Calculated properties

According to LAK on r2SCAN geometries, P63mc 4H-SiC with 2.08% Bi occupancy of the Si sublattice (1.0×10²¹ cm⁻³) (charge-neutral periodic doping, quasicubic site bonded to 4 carbon atoms, cell fixed to the undoped r2SCAN lattice, dopant site symmetry 3m, no spin-orbit interaction) (remark: not checked against measurements; another form is close in energy, and other methods may prefer it) has a share of the conduction band edge on Bi of 5.8 % and a spin splitting of the conduction band edge (minority minus majority) of 0.036 eV.